Computed values

## zircon-type HfSiO₄, Hf-site Zn, charge -1, spin 1/2, about Cs symmetry, nucleus: O with 1 Si at 1.57 Å and 1 Hf at 2.09 Å, 2.54 Å from the atom with the most spin
r²SCAN on HSE06 geometries results
remark: this charge is never the stable one; in a test radical the isotropic part was over 25% off the all-electron value
isotropic hyperfine parameter a for ¹⁷O: -19.1 MHz
¹⁷O dipolar hyperfine coupling T (A∥ = a_iso + 2T): -20.8 MHz

## 4H-SiC, Si-site Nb, 4H polytype, charge 0, spin 1/2, on the quasi-cubic site of Si, about C1 symmetry, nucleus: Si with 4 C at 1.85 to 1.89 Å, 3.11 Å from the atom with the most spin
PBEsol on HSE06 geometries results
remark: not fully relaxed; the isotropic part lacks core polarization
isotropic HFCC of ²⁹Si: -56.5 MHz
²⁹Si anisotropic hyperfine parameter b (with A∥ = a + 2b): -2.01 MHz

## a-InGaZnO (In:Ga:Zn = 2:1:2), Ga atom (with a share of the trapped electrons; neighbours O at 1.94, 1.96 and 1.97 Å; nearest metal Zn at 2.61 Å; 1.34 Å from the defect) at an O vacancy (charge 0; the missing O was bonded to 2 Ga and 1 Zn; nearest metals Ga at 1.3 Å, Zn at 1.9 Å, Ga at 2.7 Å, Zn at 2.8 Å and In at 3.4 Å)
LAK ΔSCF on r²SCAN geometries results
remark: not checked against measurements; a learned potential made the glass; includes a lasting rearrangement of the glass
Ga 2p core-level shift (CLS) from the mean Ga binding energy in the pristine film: -0.39 eV

## the aqueous cleavage of the Si-H bond of Si(SiH3)3-H (a cluster model of silicon) by F⁻, 2 further explicit waters, etchant at 1 mol/L, associative path
ωB97M-V/SMD//B3LYP-D4 results
remark: this method missed its lab check
electronic energy of the entrance-channel complex relative to the separated-reactant asymptote: -30.2 kJ/mol
electronic energy of the first transition state (Si-F bond formation) relative to the separated reactants: -5.9 kJ/mol
electronic energy of the intermediate (IM, adduct) relative to the separated-reactant asymptote: -14.3 kJ/mol
electronic energy of TS2 (Si–H bond cleavage and H transfer) relative to separated reactants: 63.6 kJ/mol
electronic energy ΔE of the product complex referenced to the free reactants: -46.4 kJ/mol